When a B substitutional on Ga in corundum-type gallium sesquioxide (charge +4, B relaxed off the site) is calculated with GGA-PBEsol (remark: rough, as an atom is too loosely held to be harmonic), the B–O bond-stretching force constant (closest O atom among the neighbours of B and of its original site) is 19.9 eV/Å², the spring constant for stretching between boron and the 2nd closest oxygen atom adjacent to it or to its initial position is 12.7 eV/Å², the B–O bond-stretching force constant (3rd closest O atom among the neighbours of B and of its original site) is 11.4 eV/Å², the longitudinal spring constant between boron and its 4th nearest oxygen atom among the neighbors of its relaxed and initial positions is 1.7 eV/Å², the longitudinal spring constant between boron and its 5th nearest oxygen atom among the neighbors of its relaxed and initial positions is 2.0 eV/Å² and the B–Ga bond-stretching force constant (closest Ga atom among the neighbours of B and of its original site) is 6.1 eV/Å².
We ran RPBE on rescaled rev-vdW-DF2 geometries on diffusion of subsurface N toward the Si-terminated PtSi(011) surface (axes b < a < c, 1.3 N atoms/nm², from its most stable site 2.37 to 4.73 Å deep to that up to 2.37 Å deep) (remark: not checked against measurements) and found that its ZPE-uncorrected overall barrier is 0.89 eV.
We ran DD-PBE0 on HSE06 geometries on a N substitutional on O paired with a vacant Y site in C-type yttrium sesquioxide (charge -3, spin 1/2, on the Y site with 6 O at a mean 2.28 Å, about C1 symmetry, nucleus: Y with 1 N at 2.23 Å and 5 O at 2.23 to 2.43 Å, 2.23 Å from the atom with the most spin) (remark: the isotropic part lacks core polarization) and found that its isotropic part of the ⁸⁹Y hyperfine tensor is 10.1 MHz and its anisotropic ⁸⁹Y hyperfine parameter b (A∥ = a + 2b) is -0.65 MHz.
When an In atom (bonded to 6 O; 2.90 Å from the defect) at two interstitial H from a split H2 (charge 0; as one H on metal and a hydroxyl; the metals nearest to either H are In at 1.7 Å, In at 2.7 Å, In at 2.8 Å, In at 2.9 Å and In at 3.2 Å) in am-In2O3 is calculated with r²SCAN (remark: not checked against measurements; a learned potential made the glass; includes a lasting rearrangement of the glass; with the core hole its sign may differ), the In 1s binding energy shift without final-state effects, relative to the In average in the defect-free film is 0.07 eV and the initial-state In 1s core-level binding energy shift relative to the same atom in the defect-free structure is -0.06 eV.